Calculated properties

3C-SiC (F-43m), Cl on C's site, charge +3 by DFT-PBEsol (remark: from a small supercell, whose images affect the defect strongly) => distance from Cl to Si (the 4 nearest Si) 2.27 Å, stretching force constant between Cl and Si (the 4 nearest Si) 3.2 eV/Å²